Computed values

[DFT-r2SCAN] Pt4Mg5Y9 in P4/mmm, tetragonal: real part of the dielectric function at 633 nm = -3.4, ε″(633 nm) = 13
[r²SCAN+rVV10] BiSc4Te3 in Cmmm: real part of the dielectric function at 633 nm = 3.9, ε″(633 nm) = 6.7
[DFT-r2SCAN] In3Ag2Ca in Immm, orthorhombic: real part of the dielectric function at 633 nm = -20, ε″(633 nm) = 20
[DFT-r2SCAN] Pd2LaGe2 in P4/nmm, tetragonal: real part of the dielectric function at 633 nm = -3.0, ε″(633 nm) = 11